DFT results

[HSE06] IrAg2Zn5 (C2/m), neutral N interstitial, 32-atom cell: DOS within ~0.4 eV of EF = 0.224 states/eV per atom